Calculated properties

With DFT (PBE), we obtain for cubic Ga3CoDy (Pm-3m) a formation energy of -0.49 eV/atom.

Calculations on TaNbFe4Ga2 (R-3m) with MACE-MPA-0 (machine-learned potential) yield a formation energy of -0.25 eV/atom.

With r2SCAN meta-GGA, we obtain for PbCd3Se2Te2 (R3m) (remark: doubtful: it includes the strain energy of another functional's geometry) a formation energy of -0.52 eV/atom.

Calculations on CsKAgTlCl6 (P4/nmm) with PET-MAD-S 1.6 (machine-learned potential) yield a formation energy of -1.46 eV/atom.